First-principles data

| Formula | Symmetry | Functional | Remark | Result |
|---|---|---|---|---|
| Li4IBr3 | Pm-3m | LDA | - | relative permittivity εr (electronic contribution, averaged over directions) 3.879; long-wavelength index of refraction (isotropic average) 1.969; linear birefringence (e-ray index minus o-ray index) 0.000 |
| B₂NP | P4̄m2 | GGA-PBEsol | doubtful | relative permittivity εr (electronic contribution, averaged over directions) 8.393; long-wavelength index of refraction (isotropic average) 2.897 |